Computed values

Formula  Space group  Method  Mean Hf Bader volume [Å^3]  Mean Ga Bader volume [Å^3]
Ga6Hf5  Cmmm, orthorhombic  r2SCAN  16.1  19.9